{"compound": "wurtzite GaN", "system": "F–vacancy complex (F(N)–V(Ga)), charge 0, spin 1/2, about C1 symmetry, nucleus: Ga with 4 N at 1.94 to 1.95 Å, 4.74 Å from the atom with the most spin", "method": "PBEsol on HSE06 geometries", "remark": "rough, as it's sensitive to the k-mesh; the isotropic part lacks core polarization", "isotropic ⁶⁹Ga hyperfine coupling a [MHz]": 7.37, "axial ⁶⁹Ga hyperfine coupling b (A∥ = a + 2b) [MHz]": 1.66}
{"compound": "amorphous form of AlOF", "system": "reaction AlCl2* + F* + HCl(g) → AlCl3* + HF(g) at a top Al atom (originally bonded to 4 F and 2 O), rebuilt surface structure, A_cell = 1.39 nm²", "method": "rev-vdW-DF2//r2SCAN+rVV10", "remark": "not checked against measurements; a state may be metastable; one site of one small amorphous model", "reaction energy of the ligand's uptake [eV]": 0.79}